First-principles data

| Formula | Space group | Method | Remark | Result |
|---|---|---|---|---|
| rhombohedral CaNiO2 | R-3m | PBEsol | - | magnetic moment 0.50 μB/atom |
| cubic barium stannate | - | AM05 | doubtful: the gap is so narrow that the bands may be inverted | hole mass (harmonic mean over directions) 0.978 m_e |